compound & case & functional & remark & isotropic ¹⁷O hyperfine coupling [MHz] & principal ¹⁷O hyperfine value (smallest in size) [MHz] & principal ¹⁷O hyperfine value (middle in size) [MHz] & principal ¹⁷O hyperfine value (largest in size) [MHz] \\
\hline
amorphous InGaZnO4 of low density (4.75 g/cm³) & O atom (neighbours Zn at 1.88 Å (which has 3 O), Zn at 1.94 Å (4 O), In at 2.12 Å (4 O); 2.99 Å from the defect) at an O vacancy (charge +1; the missing O was bonded to 3 In; nearest metals In at 2.2 Å, In at 2.3 Å, In at 3.0 Å, Zn at 3.2 Å and In at 3.7 Å) & LAK on r2SCAN geometries & not checked against measurements; a learned potential made the glass; this form is never the stable one in HSE06 & -75.7 & -68.6 & -68.6 & -89.9 \\